| compound | symmetry | system | functional | remark | substitution energy [eV] |
|---|---|---|---|---|---|
| Ti2Pd3In | P-3m1, no. 164 | Sc_Ti (next to 3 In, 8 Pd and 3 Ti), 1 in 12 | r2SCAN+SOC | - | -0.9 |
| ordered Zr0.25Ti0.75N | I4/mmm, no. 139 | O_N (next to 4 Ti and 2 Zr), 1 in 16 | MS1 | doubtful: it includes the strain energy of another functional's geometry | -1.7 |
| Ta5Ti3C8 | C222 | W substituting for Ti (site 2 of 2), 1 in 6 | MACE-MPA-0 (machine-learned potential) | - | 2.1 |
| SnSi2 | P2/m, no. 10 | Al_Si (site 2 of 4), 1 in 16 | DFT-PBEsol | - | 0.0 |
| chalcopyrite silver aluminium sulfide | - | Hf_Ag, 1 in 8 | DFT-PBEsol | - | 2.0 |
| ZrRh5Si | P4/mmm | Ag substituting for Rh (11-fold site), 1 in 20 | PET-OMat-S (machine-learned potential) | - | 0.9 |
| MgScNiCu | F-43m, no. 216 | Hf_Sc, 1 in 8 | DFT-HSE06 | - | 0.2 |
| Hg2CuTi-type Mn2CoGe | - | Fe_Ge, 1 in 8 | DFT-r2SCAN | doubtful | 0.3 |